Computed values

When gaseous In(NMe3) (name: (trimethylamine)indium) is calculated with ωB97X-D3(BJ), the In-N internuclear distance is 2.556 Å.

We ran r2SCAN meta-GGA on Al at the Σ17 (410)[001] symmetric tilt grain boundary in fcc Cu (areal solute density 1.26 atoms/nm²) (remark: this method missed its lab check) and found that its minimum segregation energy over all sites, relative to the most stable bulk Cu site (negative if bound) is -0.16 eV.

We ran ωB97X-D3(BJ) on gaseous Ca(O2CH) (name: (formato)calcium) and found that its zero-point energy is 0.631 eV, its harmonic frequency of the softest vibrational mode is 207 1/cm and its largest harmonic wavenumber is 3043 1/cm.

We ran harmonic transition-state theory on rev-vdW-DF2 on the splitting of surface-bound ZnCl into adsorbed zinc and chlorine atoms on Rh(111) (remark: this method missed its lab check on barriers) and found that its log10 k_fwd (s⁻¹) at 200 °C is 10.1, its log10 k_fwd (s⁻¹) at 300 °C is 10.4, its log10 k_fwd (s⁻¹) at 400 °C is 10.6 and its 300 °C reverse rate constant per site at unit coverages, log10(k/s⁻¹) is 9.2.

When the point defect Li_In in ZnInGaO4 (indium gallium zinc oxide) (space group No. 160) (ordered host, defect in charge state -2) is calculated with r2SCAN meta-GGA, the Li off-centering distance d_off is 0.00 Å.

When the point defect Be_Al in α-alumina (space group No. 167) (q = +3, with off-site relaxation of the beryllium atom) is calculated with DFT (PBEsol), the interatomic distance between Be and the closest of the oxygen atoms neighboring it or its unrelaxed position is 1.57 Å, the k_stretch(Be–O) for the O closest to Be among those adjacent to it or to its initial site is 10.3 eV/Å², the distance r(Be–O) to the 2nd nearest of the O atoms adjacent to Be or to its site before relaxation is 1.59 Å, the Be–O stretching force constant for the 2nd nearest O atom among the neighbors of Be and of its initial site is 9.0 eV/Å², the beryllium–oxygen separation (3rd closest O atom neighbouring Be or its initial position) is 1.65 Å and the longitudinal spring constant between beryllium and its 3rd nearest oxygen atom among the neighbors of its relaxed and initial positions is 5.0 eV/Å².

We ran r2SCAN+rVV10 on the reaction Hf(NMe2)4 → C8H23HfN4* + H* (by C-H scission; Hf(NMe2)4 = tetrakis(dimethylamido)hafnium) at a full inhibitor layer of pyridine (bound by pyridine → C5H4N* + H*; 3.8 per nm²), less one molecule per cell, on bare C54-phase TiSi2(001) (cell footprint 1.57 nm²) (remark: not checked against measurements; the slab has a lower form) and found that its ΔEr for forming the adsorbed products from the non-interacting reactants is -0.15 eV.

When nitrogen incorporated in place of oxygen in an amorphous In-Ga-O network (In-to-Ga ratio of 2 to 1) (q = 0, d(N–Ga) = 1.91 Å, d(N–In) = 2.11, 2.14 Å) is calculated with r2SCAN meta-GGA (remark: a learned potential made the glass), the Bader charge on that N atom is -1.12 e.